First-principles data

Calculations on the cesium beryllium bromide CsBeBr₃ (space group Cmc2₁) with PBEsol yield an average volume per atom of 32.7 Å³/atom.

Calculations on the LaOH (110) surface (space group F4̄3m) (slab thickness = 7.9 Å) with PBEsol yield a CBM depth below vacuum of 1.17 eV.

With HSE06, we obtain for the MgZn2-type CaCd₂ (101̄0) surface (slab thickness = 15.4 Å) a theoretical electronic band gap of 0.00 eV.

With r2SCAN, we obtain for Y₃NiCu₂Al₃ intermetallic (space group P6̄2m) an average volume per atom of 18.8 Å³/atom.

With HSE06+D3, we obtain for a freestanding sheet of La₂SeF₂Cl₂ (space group R3̄m) (1-layer slab) an ionisation energy of 7.35 eV.

Calculations on the (110) surface plane of TiPd₂In intermetallic (space group Fm3̄m) (slab thickness = 9.0 Å) with MS-B86bl (remark: doubtful: it includes the strain energy of another functional's geometry) yield a surface energy σ of 1.36 J/m^2.

With PBEsol, we obtain for the (100) surface plane of rubidium silver niobium selenide Rb₂AgNbSe₄ (space group Fddd) (slab thickness = 6.0 Å) a surface energy σ of 0.87 J/m^2.

With r2SCAN, we obtain for the (11-20) surface of RbK5As2 (space group P3m1) (11.5 Å film) a CBM depth below vacuum of 2.08 eV.